Simulation summary

r²SCAN gives BaCaTi2O6 in R3m a crystallographic density Dx of 4.97 g/cm^3, a ΔE vs. competing phases of 50 meV atom⁻¹ and a cohesive energy per atom of 6.43 eV atom⁻¹.